Computed values

| formula | space group | method | result |
|---|---|---|---|
| Ba3Mn3N5 | P-1 | r²SCAN | elastic tensor component C11 106 GPa; elastic tensor component C12 44.4 GPa; elastic tensor component C13 55.5 GPa; elastic tensor component C22 129 GPa; elastic tensor component C23 62.3 GPa; elastic tensor component C33 138 GPa |
| TiNb3Mo | Cm, no. 8 | r²SCAN | elastic tensor component C11 232 GPa; elastic tensor component C12 154 GPa; elastic tensor component C13 138 GPa; elastic tensor component C22 236 GPa; elastic tensor component C23 147 GPa; elastic tensor component C33 239 GPa |
| ScSbO4 | P2_1/c, no. 14 | r²SCAN | elastic tensor component C44 140 GPa; elastic tensor component C55 101 GPa; elastic tensor component C66 169 GPa; elastic tensor component C15 41.8 GPa; elastic tensor component C25 -16.0 GPa; elastic tensor component C35 29.6 GPa |
| Ag5Cl5F2 | C2/m, no. 12 | r²SCAN | elastic tensor component C11 46.9 GPa; elastic tensor component C12 38.2 GPa; elastic tensor component C13 25.6 GPa; elastic tensor component C22 74.3 GPa; elastic tensor component C23 26.6 GPa; elastic tensor component C33 39.6 GPa |
| MgZnHfO4 | Imma, no. 74 | r²SCAN | elastic tensor component C44 100 GPa; elastic tensor component C55 86.1 GPa; elastic tensor component C66 56.5 GPa |
| BaNiF4 | Cmc2_1, no. 36 | r2SCAN+U | elastic tensor component C44 21.0 GPa; elastic tensor component C55 45.2 GPa; elastic tensor component C66 29.2 GPa |
| C10H18CaO5 | P-1 | r2SCAN+rVV10 | elastic tensor component C24 7.7 GPa; elastic tensor component C25 -2.2 GPa; elastic tensor component C26 6.8 GPa; elastic tensor component C34 49.6 GPa; elastic tensor component C35 -4.9 GPa; elastic tensor component C36 -0.3 GPa |
| Ag3IrF6 | P2_1/c, no. 14 | r²SCAN | elastic tensor component C44 5.3 GPa; elastic tensor component C55 8.4 GPa; elastic tensor component C66 8.1 GPa; elastic tensor component C15 3.9 GPa; elastic tensor component C25 -0.1 GPa; elastic tensor component C35 6.8 GPa |
| C9H11N3O2 | Cc, no. 9 | r2SCAN+rVV10 | elastic tensor component C46 -5.7 GPa |
| Cu4Ge3SiO12 | Pmm2, no. 25 | r2SCAN+rVV10 | elastic tensor component C11 351 GPa; elastic tensor component C12 30.1 GPa; elastic tensor component C13 38.4 GPa; elastic tensor component C22 48.7 GPa; elastic tensor component C23 43.4 GPa; elastic tensor component C33 72.3 GPa |
| Sb4Se3S3 | P2_1/m, no. 11 | r2SCAN+rVV10 | elastic tensor component C11 43.5 GPa; elastic tensor component C12 24.4 GPa; elastic tensor component C13 14.3 GPa; elastic tensor component C22 88.7 GPa; elastic tensor component C23 15.4 GPa; elastic tensor component C33 30.5 GPa |
| Ba10Cu5O17 | P-1 | r²SCAN | elastic tensor component C24 9.1 GPa; elastic tensor component C25 4.6 GPa; elastic tensor component C26 1.7 GPa; elastic tensor component C34 6.7 GPa; elastic tensor component C35 -0.3 GPa; elastic tensor component C36 -5.1 GPa |